DFT (r2SCAN) predicts that the (110) face of Ti$_2$ScN in Cmmm has a surface energy of 2.0 J/m2.
r²SCAN+rVV10 predicts that Mg$_3$Te$_2$Se in Cmc2$_1$ has a theoretical band gap of 3.1 eV.
DFT (r2SCAN) predicts that Hf3GeC2 in P63/mmc has a bulk modulus of 185 GPa.
DFT (r2SCAN) predicts that Mg2ZnSe2S in Cmc21 has a lattice thermal conductivity along a at 300 K by the Boltzmann equation in r2SCAN of 9.80 W/(m K), a lattice thermal conductivity along b at 300 K by the Boltzmann equation in r2SCAN of 10.76 W/(m K), a lattice thermal conductivity along c at 300 K by the Boltzmann equation in r2SCAN of 11.11 W/(m K), a free path beyond which half of the heat is carried at 300 K by the Boltzmann equation in r2SCAN of 143.6 nm, a mean lattice thermal conductivity with one isotope of each element at 300 K by the Boltzmann equation in r2SCAN of 10.97 W/(m K) and a share of the heat-carrying phonons' scattering that is by four-phonon collisions at 300 K by the Boltzmann equation in r2SCAN of 11.0 %.
AMSET without the carriers' screening of phonons (r²SCAN's bands fitted to HSE06's, with spin-orbit coupling) predicts that ZnAg$_2$SiTe$_4$ in I-4 (temperature: 600, bands: hse06, carriers: holes, doping: 19) has a mobility of holes at 600 K by AMSET of 56 cm²/(V s), a mobility of holes at 600 K by AMSET along the second-best axis of 52 cm²/(V s), a share of polar phonons in the pure crystal's scattering of holes at 600 K of 90 %, a rate at which polar phonons scatter holes in the pure crystal at 600 K of 57.0 per ps, a mobility with 10¹⁹ holes per cm³ at 600 K by AMSET of 40 cm²/(V s) and a conductivity with 10¹⁹ holes per cm³ at 600 K by AMSET of 64 S/cm.
r²SCAN+rVV10 gives Cu$_2$RhZr in Pmmn a net magnetic moment of 0.0 μB/atom.
r²SCAN+rVV10 predicts that OsSbS in P2$_1$/c has a volume of 18 Å³/atom.
r²SCAN0 gives FeSi-type RuGe (remark: without LO-TO splitting) a highest zone-center phonon frequency of 315 cm-1.
DFT (r2SCAN) gives chalcopyrite MgSiAs$_2$ an electronic permittivity by r2SCAN of 8.69.
DFT (r2SCAN) gives the (10-1) face of Ta$_3$LaO$_9$ in P2$_1$/m a surface energy of 0.5 J/m2.
DFT (r2SCAN) predicts that MoCrO$_4$ in Cmmm has a bulk modulus of 247 GPa.
r²SCAN+rVV10 predicts that Li7Cu2N3 in R-3m has a theoretical Kane energy of the transition across the least direct gap of 0.01 eV.
r²SCAN+rVV10 gives the (10-12) face of Mg$_5$BaAs$_4$ in P-3m1 a surface energy of 0.6 J/m2.
DFT (r2SCAN) predicts that the (100) face of Ga$_2$Rh$_2$Sr in Fddd has a work function of 3.7 eV.
G0W0 from r²SCAN, with spin-orbit coupling where it matters, at 300 K predicts that chalcopyrite AlAgSe$_2$ has a density-of-states mass of the electrons by G0W0 of 0.16 mₑ.
DFT (r2SCAN) predicts that the (311) face of InCu$_4$Y in F-43m has a surface energy of 1.5 J/m2.
Boltzmann equation in r²SCAN+rVV10 predicts that PS2 in P21 has a share of the lattice thermal conductivity that is tunnelling between modes at 300 K by the Boltzmann equation in r2SCAN of 6.72 %, a ratio of the best direction's lattice thermal conductivity to the worst's at 300 K by the Boltzmann equation in r2SCAN of 2.31, a lattice thermal conductivity in its worst direction at 300 K by the Boltzmann equation in r2SCAN of 0.97 W/(m K), a mean width of the phonons, as a share of their frequency, at 300 K by the Boltzmann equation in r2SCAN of 1.43 % and a mean lattice thermal conductivity at 300 K by the Boltzmann equation in r2SCAN of 1.49 W/(m K).
r²SCAN+DMFT at 600 K with a fixed double counting predicts that Ga$_5$Mn$_2$ in P4/mbm has a resistivity's change with a tenth of the assumed scattering rate of 2 %, a paramagnet's power factor at 600 K by DMFT of 0.1 μW/(cm K²) and a paramagnet's electronic thermal conductivity at 600 K by DMFT of 9.0 W/(m K).
DFT (r2SCAN) predicts that Sr$_2$BaO in Fd-3m has a volume of 43 Å³/atom.
DFT (r2SCAN) gives the (101) face of Pd$_2$BaSb$_2$ in P4/nmm a work function of 2.9 eV.
DFT (r2SCAN) predicts that BeCd$_3$O$_4$ in I-42m has a density of 6.48 g/cm³, an energy above competing phases of 129 meV/atom and a cohesive energy of 3.84 eV/atom.
DFT (r2SCAN) gives Ti3GaC4 in Pm-3m a formation energy of -0.3 eV/atom.
DFT (r2SCAN) predicts that Th$_2$Sb$_3$Se in P4mm has a formation energy of -1.2 eV/atom.
Experimentally, Tl3AsSe3 (R3m) has a density of 7.7 g/cm³. r²SCAN+rVV10 predicts that Tl$_3$AsSe$_3$ in Cm has a density of 7.14 g/cm³, an energy above competing phases of 265 meV/atom, a cohesive energy of 2.71 eV/atom and a states at Fermi level of 0.02 per eV per atom.